{"compound": "HfTi6C2N5", "space_group": "R3m", "method": "MACE-MPA-0 (machine-learned potential)", "energy of formation [eV/atom]": -1.53}
{"compound": "ordered NiSi0.25Ge0.75", "space_group": "Pm", "method": "DFT-PBE", "remark": "doubtful: it includes the strain energy of another functional's geometry", "energy of formation [eV/atom]": -0.34}